Calculated properties

Formula	Case	Method	Remark	Result
SiO$_2$ film on the Si(001) substrate in model 3	Si atom (bonded to 1 H at 1.47 Å and 3 Si at 2.32 to 2.33 Å; bonded to the added H; 2.1 Å into the Si from the interface) at a Si vacancy with added 3 H (charge -1; 3.3 Å into the Si from the interface) in a stack	r2SCAN ΔSCF on HSE06 geometries	atoms' shifts narrowly missed their lab check; one small model of the interface; the frozen core made Si's shifts 12% too large in test molecules	core-level Si 2p binding-energy shift (relative to the same atom without the defect) -0.39 eV
SiO2 on Si0.75Ge0.25(110) strained to Si	Si atom (bonded to 2 O at 1.60 to 1.62 Å, 1 Cl at 2.03 Å and 1 Si at 2.32 Å; bonded to the added Cl; 1.3 Å into the amorphous SiO2 from the interface) at a Si dangling bond (backed by two O and one Si) with added Cl (charge 0; 1.8 Å into the amorphous SiO2 from the interface) in a stack	HSE06 ΔSCF	atoms' shifts narrowly missed their lab check; one small model of the interface; the frozen core made Si's shifts 12% too large in test molecules; includes this model's interface dipole	core-level Si 2p binding-energy shift (relative to the mean line inside the Si0.75Ge0.25 without the defect) 2.54 eV
4H-SiC(11$\bar{2}$0) with an overlayer of SiO$_2$	Si atom (bonded to 2 O at 1.76 to 1.79 Å, 1 C at 1.81 Å and 1 Si at 2.31 Å; 2.6 Å from the defect's centre; 0.8 Å into the amorphous SiO2 from the interface) at Si on C's site (charge +2; 0.3 Å into the 4H-SiC from the interface) in a stack	PBEsol ΔSCF on HSE06 geometries	atoms' shifts narrowly missed their lab check; one small model of the interface; includes a wider rearrangement of the stack; atoms move off their sites; the frozen core made Si's shifts 12% too large in test molecules; includes this model's interface dipole; not converged with the cell's size	core-level Si 2p binding-energy shift (relative to the mean line inside the 4H-SiC without the defect) 1.96 eV; initial-state part of the Si 2p shift (relative to the mean line inside the 4H-SiC without the defect) 1.64 eV